formula  space group  theory  energy of formation [eV/atom]  observed
Zn3AgBa2  Fmmm  DFT-r2SCAN  -0.23  -
Sn5Ir3Sr2  Ibam  DFT-r2SCAN  -0.52  -
SrGd2Co2O7  P21  r2SCAN+U  -2.62  -
CuSO4·H2O  P-1  r2SCAN+rVV10  -1.23  formation enthalpy -1085.8 kJ/mol for CuSO4(H2O)
La3AsN  C2/m  r2SCAN+rVV10  -1.28  -
Au5La3  Fdd2  DFT-r2SCAN  -0.85  -
Cr2SmSi2  I4/mmm  DFT-r2SCAN  -0.57  -
W6NbTa5  Immm  DFT-r2SCAN  -0.09  -
(C6H6O2)(C10H2N4)  P-1  r2SCAN+rVV10  0.04  -
dysprosium sesquiselenide  Pnma  DFT-r2SCAN  -2.17  Dy2Se3 (phase not stated): formation enthalpy -964 kJ/mol (direct synthesis calorimetry)
Sc2AsO2  I4/mmm  DFT-r2SCAN  -2.80  -
NbFeN  P4/nmm  DFT-r2SCAN  -0.82  -
AlIr2MgLa2  Ibam  DFT-r2SCAN  -0.73  -
C8H6ClNO4  P-1  r2SCAN+rVV10  -0.26  -
Pd12Mn3Te  P4/mmm  DFT-r2SCAN  -0.32  -
Ir4ZrSc5  P4/mmm  DFT-r2SCAN  -0.89  -
C10H32CuN2O14P4  P-1  r2SCAN+rVV10  -0.81  -
SnPt2Ca2  Immm  DFT-r2SCAN  -1.00  -
Zn10CuPt6  P-31m  DFT-r2SCAN  -0.43  -
ZnAgCuTi  F-43m  DFT-r2SCAN  -0.04  -
Ag3Pd3Se8  R-3m  DFT-r2SCAN  -0.18  -
ZnPd3La3  Cmcm  DFT-r2SCAN  -0.75  -
Zn4Cu2Rh  Cmmm  DFT-r2SCAN  -0.18  -
Y3GeS6  Cmc21  DFT-r2SCAN  -1.81  -